Calculated properties

ilmenite cadmium metastannate was studied in r2SCAN, where its E_f equals -1.64 eV atom⁻¹.

calcium-ferrite-type CaGa2O4 (Pnma) was studied in the Bethe-Salpeter equation (on r2SCAN's bands, from G0W0's gap), where its calculated excitation energy of the lowest bright exciton (using the G0W0 quasiparticle gap) equals 5.60 eV.